* tetragonal CrZn8 (I4/mmm, No. 139): DFT (r2SCAN) mean Bader basin volume (Cr) 12.8 Å³, mean Bader basin volume (Zn) 14.3 Å³
* HfTaSi2As2 (P4mm): DFT (r2SCAN) electrons per atom (filled shells, Hf 5d) 3.2, band centre from the Fermi level (filled shells, Hf 5d) -2.90 eV, electrons per atom (filled shells, Ta 5d) 4.1, band centre from the Fermi level (filled shells, Ta 5d) -3.07 eV, electrons per atom (filled shells, Si 3p) 2.8, electrons per atom (filled shells, As 4s) 1.6